Calculated properties

When Sc4AlN5 in C2/m is calculated with PBEsol, the bulk modulus B0 is 217 GPa.

We ran PBEsol on the (100) surface plane of GaNi2Sb in Pmn2_1 (film 7.3 angstroms in thickness) and found that its E_surf is 1.37 J/m².

When chalcopyrite CdGeAs2 is calculated with PET-MAD-S 1.6+D3(BJ) (machine-learned potential), the bulk modulus B0 is 64 GPa. Experimentally, it has a bulk modulus of 70 GPa.

When a neutral vacancy on the Ga sublattice in ordered Ga0.5Al1.5O3 in R3 (40-atom simulation cell) is calculated with PBE, the total magnetic moment per cell is 3 μB and the largest on-site spin moment is 0.285 μB.

When C at the N position in GaInNAs in R3m (1 of 7 replaced) is calculated with PBE, the substitution energy is 1.54 eV.

When Pb3C2Ge in P3m1 is calculated with PBE, the mean density of states in a window of roughly ±0.2 eV centred on EF is 0.243 states/eV per atom.

When the (110) surface plane of SnS2 in I-42d (film 15.2 angstroms in thickness) is calculated with rVV10, the EA is 5.30 eV. In the lab, SnS2 (P-3m1) shows an electron affinity of 4.16 eV (single crystal, 300 K, slight surface contamination, possible band bending, XPS and IPES).

We ran PBEsol on CdPtPd5Li in P4/mmm and found that its unit-cell edge length a is 3.912 angstrom, its unit-cell parameter c is 7.689 angstrom, its mass density is 11.94 g/cm^3, its ⟨dNN⟩ is 2.702 angstrom, its average distance d_avg from Pt to the 12 nearest atoms is 2.710 angstrom and its average distance d_avg from Pd to the 12 nearest atoms is 2.759 angstrom.

When SnScGeSbTe5 in P3m1 is calculated with rVV10, the VRH shear modulus G is 23.34 GPa, the Young's modulus (Voigt–Reuss–Hill average) is 58.59 GPa, the elastic stiffness coefficient c11 is 73.48 GPa, the elastic stiffness coefficient c12 is 21.51 GPa, the elastic stiffness coefficient c13 is 26.98 GPa and the elastic stiffness coefficient c33 is 61.63 GPa.

We ran MACE-MPA-0 (machine-learned potential) on MoTiN in Imma and found that its VRH shear modulus G is 90.99 GPa and its Young's modulus (Voigt–Reuss–Hill average) is 240.4 GPa.

We ran HSE06@PBE on the (001) surface plane of ordered Ge0.5Si0.5O2 in P2_1 (film 21.1 angstroms in thickness) and found that its computed E_gap is 4.57 eV.

We ran MACE-MPA-0 (machine-learned potential) on the (11-20) surface plane of ordered Cs0.5Rb0.5H in R-3m (film 4.3 angstroms in thickness) and found that its E_surf is 0.28 J/m².